Si(100) 2×1 with both atoms of every dimer bearing one H, etch step F2(g) → F (on a further Si and a further Si) + F (on its neighbour Si), with the surface's Si-Si parted (the first reaction of F2 near the Ge-Si back bond of (*Si)2(*SiH)GeH; Ge in place of the reacting Si atom), lateral cell area of 1.18 nm²; r²SCAN+rVV10 (remark: this method missed its lab check on barriers; another bond may react more easily; no saddle was found); barrier height measured from the initial state of the reaction path 0.00 eV
amorphous HfO2 with 6.7 OH per nm², reaction O-H* + AlEt3 → O-AlEt2* + C2H6 (first ligand exchange), 1.19 nm² cell; ωB97M-V//r²SCAN+rVV10 (remark: r2SCAN+rVV10 missed its lab check on barriers; one patch of a glass that a learned potential made); activation barrier from the adsorbed state 0.67 eV; ETS − E(separated reactants) -1.33 eV; Ea,rev (from adsorbed products) 2.24 eV
amorphous SiO2 film surface with an areal OH density of 4.1/nm², reaction MoCl5 → MoCl4* + Cl*, lateral cell area: 1.45 nm²; rev-vdW-DF2//r²SCAN+rVV10 (remark: r2SCAN+rVV10 missed its lab check on barriers; one patch of a glass that a learned potential made; the slab has a lower form); Ea from the adsorbed state 2.92 eV; energy of the transition state with respect to the separated reactants 2.02 eV
(110)-oriented Mo surface carrying 50% of a monolayer of O in threefold hollows with 2×1 ordering, reaction N2H4 → NHNH2* + H* (dissociative adsorption), 1.12 nm² slab cell; RPBE//r²SCAN+rVV10 (remark: r2SCAN+rVV10 missed its lab check on barriers); activation barrier from the adsorbed state 0.64 eV; ETS − E(separated reactants) 0.07 eV; reverse barrier 0.63 eV
pristine (100) surface of TiN, reaction MoOF4 → MoOF3* + F*, lateral cell area: 1.16 nm²; r²SCAN+rVV10 (remark: this method missed its lab check on barriers); Ea from the adsorbed state 1.21 eV; energy of the transition state with respect to the separated reactants -4.05 eV
Cu2O(100) with 5.6 bridging OH/nm² (model of native copper oxide), reaction O-H* + RuCp2 → O-Ru(C5H5)* + CpH (RuCp2 = bis(cyclopentadienyl)ruthenium), lateral cell area: 1.43 nm²; HSE06-D3(BJ)//r²SCAN+rVV10 (remark: r2SCAN+rVV10 missed its lab check on barriers); Ea from the adsorbed state 2.42 eV; energy of the transition state with respect to the separated reactants 1.48 eV
2×1-reconstructed Ge(001), otherwise H-terminated, reaction SiH2Cl* + H* → SiH2* + HCl(g) (elimination from an adsorbed fragment; the group's Cl leaves with the other site's H) at neighbouring atoms of two dimers in one row (Ge-SiH2Cl and Ge-H), 2.56 nm² slab cell; r²SCAN+rVV10 (remark: not checked against measurements); forward barrier from the beginning of the reaction path 2.66 eV
hydroxylated monoclinic ZrO2(001) surface with a bridging OH density of 7.5 nm⁻², reaction O-Hf(NMe2)3* + H2O → O-Hf(NMe2)2(OH)* + HNMe2 (co-reactant's ligand exchange; following O-H* + Hf(NMe2)4 → O-Hf(NMe2)3* + HNMe2; the grafted Hf is bonded to two O and one OH of the surface), 1.07 nm² slab cell; r²SCAN+rVV10 (remark: this method missed its lab check on barriers); forward barrier from an intermediate state 0.27 eV; ETS − E(separated reactants) -0.94 eV; reverse activation barrier with an intermediate as starting state 0.45 eV; overall energy barrier including desorption (largest rise from any state to a later one) 1.06 eV
Si0.5Ge0.5(100)-(2×1) with its dimer atoms each bearing one Cl, etch step (*Ge)(*GeCl)(*Si)SiCl + HCl(g) → (*GeCl)(*Si)SiCl2 + *GeH (HCl breaking the Si-Ge back bond), lateral cell area of 1.22 nm²; r²SCAN+rVV10 (remark: this method missed its lab check on barriers; one random arrangement of the alloy); intrinsic activation energy (relative to the adsorbed reactant) 1.62 eV; ETS − E_separated reactants 1.45 eV; reverse barrier 1.25 eV; effective activation energy Ea,eff (largest uphill climb from any state to a later one) 1.62 eV
amorphous Al2O3 film surface with an areal OH density of 7.2/nm², reaction O-[C4H12NSi]* + Hf(NMe2)4 → O-Hf(NMe2)3* + [C4H12NSi]NMe2 (Hf(NMe2)4 = tetrakis(dimethylamido)hafnium) at a full inhibitor layer of bis(dimethylamino)dimethylsilane (bound by SiMe2(NMe2)2 + H* → SiC4H12N* + C2H7N; 1.8 per nm²), less one molecule per cell,, lateral cell area: 1.11 nm²; rev-vdW-DF2//r²SCAN+rVV10 (remark: not checked against measurements; crowded by its periodic images; from a constrained structure, not a true saddle; one patch of a glass that a learned potential made; the slab has a lower form); Ea from the adsorbed state 1.69 eV
a-Zn2SiO4, reaction Si-O + HF → Si-F + H-O of one molecule with one Si-O bond, for one 1.64 Å Si–O bond chosen for a low-energy transition state, attacked Si bonded to 4 O, leaving O bonded to 1 Si and 2 Zn at 108° and 125° to that bond; r²SCAN on r²SCAN+rVV10 geometries (remark: barely checked against measurements; a learned potential made the glass; other bonds change too; probably about 0.2 eV too low, to judge by coupled cluster on molecules; the search is unsure in glasses with a metal; the molecule is no longer intact at the start; a higher saddle may lie on the way); ETS − E(lowest state of the molecule beside the bond) 0.60 eV
H-terminated 4H-SiC(000-1) with bilayer steps, reaction Al(CH3)3(g) + H* → Al(CH3)2* + CH4(g) (exchange with a surface group; the two bonds swap partners) at a surface Si atom at a step's edge, 2.62 nm² slab cell; r²SCAN+rVV10 (remark: not checked against measurements); activation barrier from the adsorbed state 1.80 eV; ETS − E(separated reactants) 1.08 eV; Ea,rev (from adsorbed products) 1.38 eV; overall energy barrier including desorption (largest rise from any state to a later one) 1.80 eV